First-principles data

MACE-MPA-0 (machine-learned potential) run on Cu6InGa (space group P-6m2), neutral Cu vacancy (site 1 of 2), 24-atom cell, from the pure elements finished: formation enthalpy = 0.57 eV
vdW-DF-C09 run on orthorhombic NTiZr2(010) surface (space group Immm), t_film = 6.1 Å finished: density of states N(E) averaged over approximately EF ± 0.2 eV = 0.792 states/eV per atom
HSE03 run on Sc2NbZn (space group P4/mmm), (110) surface, 4.3 Å film finished: density of states N(E) averaged over approximately EF ± 0.2 eV = 0.732 states/eV per atom
HSE06 hybrid DFT run on monoclinic KGeH3 (potassium germyl) (space group P21/m) finished: mean nearest-neighbour (NN) distance of potassium for a coordination number of 9 = 2.924 Å